crystal & space group & method & mean mass of the heavier carrier in r2SCAN [mₑ] \\
\hline
In₄GeSiS₄ & P3̄m1, no. 164 & a calculation of effective masses (r2SCAN on HSE06's structure, without spin-orbit coupling) & 0.54 \\